formula	symmetry	system	method	elastic strain energy [meV per atom]	mean in-plane stress (negative in compression) [GPa]
LiZr2NiIn	Cmmm	-1% biaxial strain in the (001) plane	MACE-MPA-0 (machine-learned potential)	0.676	-0.561